Simulation summary

compound  symmetry  case  method  remark  result  measured
MgZnGa  P63/mmc  -  r²SCAN  -  density of states within about 0.2 eV of the Fermi energy 0.279 states/eV per atom; free-carrier plasma energy averaged over all directions 8.300 eV; in-plane Drude plasma frequency 7.085 eV; Drude ħω_p (c-axis component) 10.31 eV; direction-averaged ρλ 9.170 10⁻¹⁶ Ω m²; basal-plane resistivity scaling figure of merit (ρ0λ) 11.37 10⁻¹⁶ Ω m²  -
Ga4GeSb2Te  I-42m  -  TASK  -  reciprocal of the direction-averaged inverse hole effective mass 0.113 m0  -
MgTaAu2  I4/mmm  -  PBEsol  without LO-TO splitting  maximum zone-center phonon frequency (no LO-TO splitting) 255 cm⁻¹  -
smithsonite (ZnCO3)  R-3c  -  PBEsol  -  bulk modulus B0 131 GPa  bulk modulus 124 GPa
Zr2AgZn  Pmm2  -  PBEsol  -  density of states within about 0.2 eV of the Fermi energy 0.843 states/eV per atom; mean Fermi speed 3.310 10⁵ m/s; free-carrier plasma energy averaged over all directions 4.366 eV; direction-averaged ρλ 11.56 10⁻¹⁶ Ω m²  -
CsCl-type ScRu  -  -  HSE06  -  density of states within about 0.4 eV of the Fermi energy 0.533 states/eV per atom  -
ZnY3N  Pmmm  -  HSE12s  without LO-TO splitting  maximum zone-center phonon frequency (no LO-TO splitting) 420 cm⁻¹  -
Ta2CoAl3  R-3m  +1% uniaxial strain along [11-20]  PBEsol  -  density of states within about 0.2 eV of the Fermi energy 0.788 states/eV per atom; total energy per atom referenced to zero strain 1.252 meV/atom; σ_uniaxial (tensile > 0) 2.729 GPa  -
HgSe  P3221  -0.75% uniaxial strain along [1-100]  HSE06  -  calculated E_gap 2.08 eV  unstrained HgSe (F-43m): band gap 0.0 eV (zero-gap material)
RaSrSTe  R3m  -  HSE06  -  calculated direct gap Eg,dir 2.982 eV; reciprocal of the direction-averaged inverse hole effective mass 0.498 m0  -
Mg3Pt2Au  P4/mmm  +0.75% biaxial strain parallel to (110)  r²SCAN-L  -  calculated E_gap 0.00 eV  -
Mg4RhAg  P4/mmm  -  r²SCAN  doubtful: the k-mesh, or the interpolation on it, may be too coarse  length of lattice vector a 3.263 Å; length of lattice vector c 10.12 Å  -